First-principles data

formula; symmetry; case; functional; remark; result
trigonal ordered Cd0.75Zn0.25S; P3m1; Sb at the Zn position (Sb(Zn)), (0001) biaxial strain ε_∥ = -2.4% (ordered-cell indexing), 1 of 4 sublattice sites; DFT (LDA); -; "lattice constant a 3.875 Å; lattice constant c 13.68 Å; mean distance from the doped site to its 4 nearest neighbours 2.689 Å; change in volume per atom 1.413 %"
Bi-I; -; (0001) surface plane, film 15.3 angstroms in thickness; DFT-PBE; doubtful; density of states within about 0.2 eV of the Fermi level 0.122 states/eV per atom